Computed values

Within r²SCAN, La2Rh3AuGa4 in P-4m2 is found to have an unscreened plasma energy of the conduction electrons of 4.21 eV, a lowest principal unscreened plasma frequency of 2.81 eV, a position of the lowest plasmon resonance of 12.92 eV, a plasmonic quality factor −ε1/ε2 at 633 nm of 0.07, a solar-weighted absorptance of an optically thick sample of 38 % and a light transmittance τv of a 10 nm layer of 26 %. Ca2Ir3AuGe4 in #115 was studied in r²SCAN, where its number of electrons in occupied 4p states per Ge atom equals 3.0 and its centre of gravity of the occupied Ge 4p states with respect to the Fermi energy equals -3.98 eV.